formula & symmetry & case & method & remark & result \\
\hline
C & Fd-3m & Ge on C's site next to interstitial C, charge -2, Cs symmetry, local vibrational mode: the 5th highest of 5 found about its light atoms, mostly of atoms other than the defect's C & r²SCAN & the defect has a further local mode, which wasn't calculated & fractional contribution of a nearby carbon atom to the kinetic energy of the mode (4th highest of 5 such contributions) 0.04; fractional contribution of a nearby carbon atom to the kinetic energy of the mode (5th highest of 5 such contributions) 0.02 \\
zinc-blende GaAs & - & defect pair of a N-on-As substitution and an O-on-As substitution, charge +1, Cs symmetry, local vibrational mode: the 3rd highest of 6, shared by the defect's N and O & r²SCAN & - & mode kinetic energy fraction on the defect O 0.56; mode kinetic energy fraction on the defect N 0.36; vibration angle of the defect's O atom from a ⟨111⟩ direction 19 deg \\
α-quartz GeO$_{2}$ & - & P-on-Ge substitution, charge +1, C2 symmetry, local vibrational mode: the 6th highest of 9, in a phonon gap & r²SCAN & may lie within the host's longitudinal optical band & mode kinetic energy fraction on the defect P 0.27; kinetic energy distribution (KED) fraction for the most strongly contributing of 4 O atoms located 1.54 Å from the defect P 0.25; proportion of the vibrational mode's kinetic energy carried by an O neighbour 1.54 Å away from the P of the defect (2nd greatest share of 4 such neighbours) 0.21; kinetic energy distribution (KED) fraction for the 3rd most contributing of 4 O atoms located 1.54 Å from the defect P 0.07; E$_{kin}$(atom)/E$_{kin}$(mode) for O at 1.54 Å from the defect P (rank 4 of 4 such atoms, largest share first) 0.06; squared amplitude of the normalized mass-weighted eigenvector on a nearby Ge atom (larger value of 2 such atoms) 0.04 \\
wurtzite GaN & P6$_{3}$mc & defect pair of a Mn-on-Ga substitution and a P-on-N substitution, charge +1, Cs but nearly C3v symmetry, local vibrational mode: the 3rd highest of 3, in a phonon gap & r²SCAN & - & mode kinetic energy fraction on the defect P 0.75; fraction of the mode's kinetic energy on a Ga atom 2.25 Å from the defect's P atom 0.14; fraction of the mode's kinetic energy on a Ga atom 2.24 Å from the defect's P atom 0.06; angle of the mode eigenvector to the crystallographic c axis at the defect's phosphorus atom 88 deg \\
A-La$_{2}$O$_{3}$ & - & defect pair of an Al-on-La substitution and an O monovacancy, charge +2, at a 6-fold site of O, 4-fold site of O and a 4-fold site of O, C1 symmetry, local vibrational mode: the 3rd highest of 4, mainly a stretch of O-Al & r²SCAN & - & proportion of the vibrational mode's kinetic energy carried by an O neighbour 1.81 Å away from the Al of the defect (greater share of 2 such neighbours) 0.48; mode kinetic energy fraction on the defect Al 0.37; fraction of the mode's kinetic energy on one O atom 1.82 Å from the defect Al atom 0.03; mode kinetic energy fraction on O at 1.81 Å from the defect Al atom (lower value of 2 such neighbors) 0.02; angle of the mode eigenvector to the crystallographic c axis at the defect's aluminum atom 85 deg \\
HfSiO4 & I41/amd & B on Si's site next to Si on Hf's site, charge -1, Cs symmetry, local vibrational mode: the 3rd highest of 3, in a phonon gap & r²SCAN & - & mode kinetic energy fraction on the defect B 0.28; fraction of the mode's kinetic energy on one O atom 1.53 Å from the defect B atom 0.24; proportion of the vibrational mode's kinetic energy carried by an O neighbour 1.45 Å away from the B of the defect (greater share of 2 such neighbours) 0.07; mode kinetic energy fraction on O at 1.45 Å from the defect B atom (lower value of 2 such neighbors) 0.07; kinetic energy fraction of the mode localized on a Si atom near the defect 0.06; fraction of the mode's kinetic energy on one O atom 1.57 Å from the defect B atom 0.03 \\
2H-WS$_{2}$ & - & N-on-S substitution, 2H polytype, at the measured lattice, charge -1, C3v symmetry, local vibrational mode: the 2nd highest of 3, 2-fold degenerate & r²SCAN & - & mode kinetic energy fraction on the defect N 0.96 \\
ferroelectric orthorhombic HfO$_{2}$ & - & defect pair of interstitial H and interstitial H, charge -2, C1 symmetry, local vibrational mode: the 6th highest of 6, shared by the defect's H and H & r²SCAN & - & fraction of the mode's kinetic energy on the defect H atom that is closer to its nearest Hf 0.63; fraction of the mode's kinetic energy on the defect H atom that is farther from its nearest Hf 0.23; fraction of the mode's kinetic energy on one O atom 2.24 Å from the defect H atom 0.03; fraction of the mode's kinetic energy on one O atom 2.27 Å from the defect H atom 0.02 \\